Calculated properties

crystal	space group	system	method	remark	result
Ga8N3P3Sb2	P1	Si atom occupying a N lattice site (SiN) (site 3 of 3), 1 in 6	r2SCAN	-	electronic density of states near the Fermi level (within about 0.4 eV) 0.103 states/eV per atom
Au2Pd3Sn2	C2/m	-	PBEsol	-	bulk modulus K 144 GPa
Hf3Se4Te2	P3m1	neutral Te vacancy (site 2 of 2), 36-atom cell	r2SCAN+D3(BJ)	-	average outward displacement of the defect's nearest neighbors -0.019 angstrom; maximum host-atom displacement 0.050 angstrom
D022 NbPd3	I4/mmm	Si atom occupying a Pd lattice site (SiPd) (site 1 of 2), 6.67% Si	HSE06	-	electronic density of states near the Fermi level (within about 0.4 eV) 0.424 states/eV per atom
PVS4	P-1	neutral vanadium vacancy (Vac(V)), 36-atom cell, from the pure elements	N12	doubtful: it includes the strain energy of another functional's geometry	formation enthalpy 4.9 eV
MgVO3	Cmcm	-	N12-SX	-	largest local spin magnetic moment μ_spin 0.965 Bohr magnetons
BaSc2As2	I4/mmm	(100) surface, 6.6 Å film	vdW-DF3-opt1	-	electronic density of states near the Fermi level (within about 0.2 eV) 1.304 states/eV per atom
Li2PbGeS3Se	Cm	-	PBEsol	-	computed minimum direct energy gap 2.082 eV